Calculated properties

We ran r2SCAN+rVV10 with HSE06 band edges on a nickel substitutional on arsenic (Ni<sub>As</sub>) in monoclinic InAsSe<sub>3</sub> (space group C2/m) (at the allowed chemical potentials that minimize its formation energy) (remark: further charges may be stable) and found that its defect formation energy E^f for a mid-gap Fermi level is 1.16 eV. When monoclinic IrPt<sub>3</sub>Si<sub>4</sub> (001) (space group Pm) (top layer Si, then Pt and Ir and, on the other side, top layer Si, then Pt, Pt, Si, Si and Ir) is calculated with r2SCAN, the mean specific surface energy is 1.82 J/m² and the mean direction-averaged surface stress (tensile positive) is 0.6 N/m. When Ru<sub>i</sub> migration in GaAs (charge state 0, unpaired electrons: 2) is calculated with RPA+ on r2SCAN's orbitals (remark: The search reached its limit of time before it had tried every likely hop, so a lower path is likelier than usual), the 3D migration barrier is 0.87 eV. When orthorhombic CoPd<sub>2</sub>Se<sub>2</sub> (110) (space group Ibam) (top layer 2 Pd, then Se) is calculated with r2SCAN, the WF is 4.42 eV. When Ta<sub>i</sub> migration in ordered crystalline InGaZnO<sub>4</sub> (charge state +5) is calculated with r2SCAN (remark: The r2SCAN search in the smaller supercell gave a path whose top lies 0.4 eV above this path's highest saddle in that same cell; In r2SCAN a form with the displaced host atom further from the guest, or the host further rearranged, lies up to 1.2 eV below the lowest compact form), the migration barrier along [0 1 0] is 1.65 eV, the upper limit on E<sub>mig</sub> for (0 0 1) in-plane diffusion is 1.93 eV and the upper bound on the 3D migration barrier is 2.74 eV. We ran r2SCAN with HSE06 band edges on a magnesium substitutional on aluminum (Mg<sub>Al</sub>) in monoclinic Y<sub>4</sub>Al<sub>2</sub>O<sub>9</sub> (space group P2<sub>1</sub>/c) (4e (0.09, 0.68, 0.38)) and found that its acceptor ionization energy (0/-1) is 1.55 eV and its (0/-1) charge transition level below the CBM is 4.58 eV. When monoclinic Mg<sub>13</sub>Co (001) (space group C2/m) (top layer half a plane of Mg, then Mg and 2 Mg) is calculated with r2SCAN, the local magnetic moment of the topmost Co atoms is 1.61 Bohr magnetons. When orthorhombic InSnF<sub>3</sub> (space group Cmcm) is calculated with HSE06, the calculated 1L band gap is 3.74 eV. When orthorhombic Sr<sub>2</sub>VO<sub>4</sub>Cl (011) (space group Pbcm) (top layer O, then Cl, from the bulk band edges) is calculated with r2SCAN, the ionization energy is 6.97 eV. When the oxygen–fluorine complex (O<sub>i</sub>–F<sub>O</sub>) in hexagonal La<sub>2</sub>O<sub>3</sub> (space group P-3m1) is calculated with HSE06 (remark: the host may rearrange around F_O–O_i(-3)), the association energy ((F<sub>O</sub>-O<sub>i</sub>)<sup>-3</sup> formed from F<sub>O</sub><sup>-1</sup> + O<sub>i</sub><sup>-2</sup>, energy released on pairing) is 1.07 eV. We ran r2SCAN on a random alloy of Ti3Si0.714Ge0.286C2 (space group P63/mmc) and found that its E<sub>mix</sub> is 0.6 meV per atom, its symmetric Margules parameter W is 0.018 eV per shared site, its density ρ is 4.78 g cm⁻³ and its excess volume over the linear Vegard interpolation between end members is 0.0 %. When tetragonal CuZn<sub>2</sub>AlS<sub>4</sub> (001) (space group I-42m) (top layer half a plane of Zn, then 2 S) is calculated with r2SCAN, the direction-averaged surface stress (tensile positive) is -0.3 N/m. When Al on In's site in corundum-type In2O3 (space group R-3c) is calculated with HSE06, the (+1/0) charge transition level above the VBM is 0.65 eV and the donor ionization energy (+1/0) is 2.09 eV. When a neutral oxygen-site vacancy (V<sub>O</sub>) in trigonal CaAs<sub>2</sub>O<sub>6</sub> (space group P-31m) (O-rich conditions) is calculated with r2SCAN, the unrelaxed defect formation energy is 4.58 eV and the ΔM<sub>net</sub> is 0.0 Bohr magnetons. We ran r2SCAN with HSE06 band edges on a fluorine-site vacancy (V<sub>F</sub>) in perovskite CsCaF<sub>3</sub> and found that its number of unpaired electrons in the +1 charge state is 0.00, its number of unpaired electrons in the 0 charge state is 1 and its number of unpaired electrons in the -1 charge state is 0.00. When the strontium–carbon complex (Sr<sub>Hf</sub>–C<sub>O</sub>) in m-HfO<sub>2</sub> is calculated with PBE0 (remark: C_O–Sr_Hf(+4) may not be converged), the (+4/+2) charge transition level above the VBM is 2.78 eV.